First-principles data

alpha-cristobalite SiO₂ (101) surface carrying 4.9 × 10¹⁴ single silanols/cm², band of the Hf-O stretch of OH bonded to Hf (one mode per cell) at the reacting site before the step O-HfCl2(OH)* + H2O → O-HfCl(OH)2* + HCl (earlier: HfCl4 binds at O-H and loses Cl as HCl, then H2O replaces the grafted group's Cl with OH, releasing HCl), 1.6 nm² surface cell by PBEsol (remark: not checked against measurements; less sure, as it couples to atoms that were held) -> infrared intensity (per cell, field normal to the surface) 0.0 km/mol
β-Si₃N₄(101̄0) with NH₂ and NH coverages of 4.5 and 4.5 nm⁻², band of the bend of NH bonded to two Si (2 modes per cell) at the reacting site before the step N-H* + Hf(NMe2)4 → N-Hf(NMe2)3* + HNMe2, 1.3 nm² surface cell by PBEsol (remark: not checked against measurements; rough, from few k-points) -> infrared intensity (per cell, summed over both in-plane directions) 460 km/mol
bare (0001)-oriented Ru, band of the symmetric Ru-Si stretch of Si bonded to two C and three Ru (mixed with the motion of the slab's own bonds; one mode per cell) at the reacting site after the step SiMe3* → SiMe2* + Me* (earlier: SiMe3(NMe2) dissociates at its bond to NMe2), 1.0 nm² surface cell by r2SCAN+rVV10 (remark: not checked against measurements; the product may have lower forms) -> infrared intensity (per cell, field normal to the surface) 1.6 km/mol
Si(111) with each topmost Si atom capped by a single OH group, band of the symmetric Mo-O stretch of O bonded to Mo (one mode per cell) at the reacting site after the step O-H* + MoO2Cl2 → O-MoO2Cl* + HCl, 1.2 nm² surface cell by PBEsol (remark: not checked against measurements; an idealized termination; the product may have lower forms) -> infrared intensity (per cell, field normal to the surface) 0.0 km/mol